{"formula": "Y6SnTe2Se3", "sg": "C2/m, No. 12", "xc": "r²SCAN+rVV10", "remark": "metallic, and in good metals electrons carry most of the heat", "B/G ratio": 1.75, "longitudinal wave velocity [km/s]": 4.63, "transverse speed of sound [km/s]": 2.64, "average sound speed v_avg [km/s]": 2.93, "ΘD [K]": 293, "κL,min [W/m-K]": 0.62}
{"formula": "VCr2Rh9", "sg": "P4/mmm, No. 123", "xc": "DFT-r2SCAN", "remark": "metallic, and in good metals electrons carry most of the heat", "B/G ratio": 1.64, "longitudinal wave velocity [km/s]": 6.30, "transverse speed of sound [km/s]": 3.65, "average sound speed v_avg [km/s]": 4.05, "ΘD [K]": 506, "κL,min [W/m-K]": 1.3}